DFT results

r2SCAN predicts that the (010) surface of MgSc2GeO6 (P21/c) (8.0 Å film) has a mean distance to the closest neighbouring atom of 1.910 angstrom, a vertical distance between the film's topmost and bottommost nuclei of 7.039 angstrom and a minimum distance between any two atoms of 1.792 angstrom.

PBE gives the (111) bcc Mo surface (6.4 Å slab) a mean distance to the closest neighbouring atom of 2.621 angstrom, a vertical distance between the film's topmost and bottommost nuclei of 5.067 angstrom and a minimum distance between any two atoms of 2.533 angstrom.

PBEsol gives the (110) B2 AlPd surface (8.6 Å slab) a mean distance to the closest neighbouring atom of 2.573 angstrom, a vertical distance between the film's topmost and bottommost nuclei of 6.500 angstrom and a minimum distance between any two atoms of 2.517 angstrom.

PBEsol gives the (110) Ag<sub>2</sub>Li<sub>2</sub>Sc surface (C2/m) (3.5 Å slab) a mean distance to the closest neighbouring atom of 2.629 angstrom, a vertical distance between the film's topmost and bottommost nuclei of 3.930 angstrom and a minimum distance between any two atoms of 2.574 angstrom.

PBE+D3(BJ) predicts that a sheet of rhombohedral S<sub>2</sub>W (4-layer stack) has a mean distance to the closest neighbouring atom of 2.408 angstrom, a geometric thickness (center to center of the outermost atoms) of 21.31 angstrom and a mean spacing of neighbouring layers of 6.054 angstrom.

PBEsol gives the (0001) Bi<sub>2</sub>CaMg<sub>2</sub> surface (P-3m1) (15.2 Å slab) a mean distance to the closest neighbouring atom of 2.944 angstrom, a vertical distance between the film's topmost and bottommost nuclei of 12.72 angstrom and a minimum distance between any two atoms of 2.810 angstrom.

PBEsol gives the (010) HfO<sub>4</sub>Sn surface (P2<sub>1</sub>/m) (5.2 Å slab) a mean distance to the closest neighbouring atom of 2.019 angstrom, a vertical distance between the film's topmost and bottommost nuclei of 4.396 angstrom and a minimum distance between any two atoms of 1.964 angstrom.

r2SCAN gives the (100) GaSb surface (I-4m2) (8.2 Å slab) a mean distance to the closest neighbouring atom of 2.798 angstrom, a vertical distance between the film's topmost and bottommost nuclei of 5.649 angstrom and a minimum distance between any two atoms of 2.758 angstrom.

PBEsol gives the (010) GeSi<sub>5</sub>W<sub>3</sub> surface (Cm) (9.1 Å slab) a mean distance to the closest neighbouring atom of 2.528 angstrom, a vertical distance between the film's topmost and bottommost nuclei of 7.380 angstrom and a minimum distance between any two atoms of 2.480 angstrom.

PBE gives the (001) eta-AuSn<sub>4</sub> surface (Ccce) (10.0 Å slab) a mean distance to the closest neighbouring atom of 2.823 angstrom, a vertical distance between the film's topmost and bottommost nuclei of 8.924 angstrom and a minimum distance between any two atoms of 2.766 angstrom.

PBEsol gives the (001) Co<sub>2</sub>CuNi<sub>2</sub> surface (Immm) (18.6 Å slab) a mean distance to the closest neighbouring atom of 2.405 angstrom, a vertical distance between the film's topmost and bottommost nuclei of 17.16 angstrom and a minimum distance between any two atoms of 2.374 angstrom.

PBEsol gives the (11-20) CdMgSTe surface (P3m1) (4.3 Å slab) a mean distance to the closest neighbouring atom of 2.486 angstrom, a vertical distance between the film's topmost and bottommost nuclei of 3.038 angstrom and a minimum distance between any two atoms of 2.378 angstrom.

PBE predicts that the (100) GeZr surface (Pnma) (7.1 Å slab) has a mean distance to the closest neighbouring atom of 2.669 angstrom, a vertical distance between the film's topmost and bottommost nuclei of 5.312 angstrom and a minimum distance between any two atoms of 2.630 angstrom.

PBEsol gives the (001) CW surface (Cmcm) (8.9 Å slab) a mean distance to the closest neighbouring atom of 2.047 angstrom, a vertical distance between the film's topmost and bottommost nuclei of 7.405 angstrom and a minimum distance between any two atoms of 1.985 angstrom.

PBE gives the (100) AuNi<sub>2</sub> surface (C2/m) (19.6 Å slab) a mean distance to the closest neighbouring atom of 2.555 angstrom, a vertical distance between the film's topmost and bottommost nuclei of 17.51 angstrom and a minimum distance between any two atoms of 2.474 angstrom.

PBEsol predicts that the (100) Ge<sub>4</sub>MnTa surface (C2/m) (16.5 Å slab) has a mean distance to the closest neighbouring atom of 2.602 angstrom, a vertical distance between the film's topmost and bottommost nuclei of 15.12 angstrom and a minimum distance between any two atoms of 2.498 angstrom.

PBEsol predicts that the (001) PbS<sub>4</sub>W surface (I4<sub>1</sub>/a) (3.9 Å slab) has a mean distance to the closest neighbouring atom of 2.314 angstrom, a vertical distance between the film's topmost and bottommost nuclei of 2.582 angstrom and a minimum distance between any two atoms of 2.201 angstrom.

PBE gives the (110) CuNi surface (Pm-3m) (8.0 Å slab) a mean distance to the closest neighbouring atom of 2.452 angstrom, a vertical distance between the film's topmost and bottommost nuclei of 6.459 angstrom and a minimum distance between any two atoms of 2.447 angstrom.

PBE predicts that the (10-11) Co<sub>6</sub>Ge<sub>6</sub>Zr surface (P6/mmm) (11.5 Å slab) has a mean distance to the closest neighbouring atom of 2.423 angstrom, a vertical distance between the film's topmost and bottommost nuclei of 10.37 angstrom and a minimum distance between any two atoms of 2.311 angstrom.

PBE+D3(BJ) predicts that a sheet of FeNbSe<sub>4</sub> (Cm) (1 ML) has a mean distance to the closest neighbouring atom of 2.442 angstrom, a geometric thickness (center to center of the outermost atoms) of 3.406 angstrom, a cell parameter a of 3.377 angstrom and a unit cell dimension b of 5.560 angstrom.

PBE gives the (11-20) AuGeSc surface (P6<sub>3</sub>mc) (6.5 Å slab) a mean distance to the closest neighbouring atom of 2.682 angstrom, a vertical distance between the film's topmost and bottommost nuclei of 5.043 angstrom and a minimum distance between any two atoms of 2.606 angstrom.

PBEsol gives the (0001) α-Co surface (P6<sub>3</sub>/mmc) (9.9 Å slab) a mean distance to the closest neighbouring atom of 2.404 angstrom, a vertical distance between the film's topmost and bottommost nuclei of 7.849 angstrom and a minimum distance between any two atoms of 2.393 angstrom.

r2SCAN gives the (001) surface of rock-salt SnSe (Fm-3m) (9.0 Å film) a mean distance to the closest neighbouring atom of 2.895 angstrom, a vertical distance between the film's topmost and bottommost nuclei of 5.803 angstrom and a minimum distance between any two atoms of 2.889 angstrom.

PBE gives the (11-20) surface of theta-TaN (P-6m2) (10.3 Å film) a mean distance to the closest neighbouring atom of 2.174 angstrom, a vertical distance between the film's topmost and bottommost nuclei of 8.679 angstrom and a minimum distance between any two atoms of 2.066 angstrom.

PBEsol predicts that the (001) B<sub>4</sub>Fe<sub>2</sub>Mo surface (Immm) (18.7 Å slab) has a mean distance to the closest neighbouring atom of 1.932 angstrom, a vertical distance between the film's topmost and bottommost nuclei of 17.04 angstrom and a minimum distance between any two atoms of 1.777 angstrom.

PBEsol gives the (010) Mo<sub>2</sub>NbTa<sub>2</sub>W surface (Cmm2) (9.2 Å slab) a mean distance to the closest neighbouring atom of 2.711 angstrom, a vertical distance between the film's topmost and bottommost nuclei of 6.902 angstrom and a minimum distance between any two atoms of 2.668 angstrom.

PBE gives the (11-20) As<sub>2</sub>GaIn<sub>2</sub>Sb surface (P3m1) (8.8 Å slab) a mean distance to the closest neighbouring atom of 2.604 angstrom, a vertical distance between the film's topmost and bottommost nuclei of 7.200 angstrom and a minimum distance between any two atoms of 2.466 angstrom.

r2SCAN predicts that the (11-20) anti-CdCl2-type Cs<sub>2</sub>O surface (R-3m) (6.2 Å slab) has a mean distance to the closest neighbouring atom of 2.658 angstrom, a vertical distance between the film's topmost and bottommost nuclei of 4.407 angstrom and a minimum distance between any two atoms of 2.578 angstrom.

PBEsol gives the (11-20) ordered In<sub>0.4</sub>Ga<sub>0.6</sub>P surface (R3m) (4.0 Å slab) a mean distance to the closest neighbouring atom of 2.349 angstrom, a vertical distance between the film's topmost and bottommost nuclei of 2.757 angstrom and a minimum distance between any two atoms of 2.283 angstrom.

PBEsol predicts that the (010) C54-Si<sub>2</sub>Ti surface (8.2 Å slab) has a mean distance to the closest neighbouring atom of 2.498 angstrom, a vertical distance between the film's topmost and bottommost nuclei of 7.093 angstrom and a minimum distance between any two atoms of 2.486 angstrom.

PBEsol predicts that the (110) L10 FeNi surface (7.0 Å slab) has a mean distance to the closest neighbouring atom of 2.436 angstrom, a vertical distance between the film's topmost and bottommost nuclei of 5.243 angstrom and a minimum distance between any two atoms of 2.425 angstrom.

PBEsol gives the (010) InSn surface (C2/m) (10.2 Å slab) a mean distance to the closest neighbouring atom of 3.165 angstrom, a vertical distance between the film's topmost and bottommost nuclei of 7.960 angstrom and a minimum distance between any two atoms of 3.142 angstrom.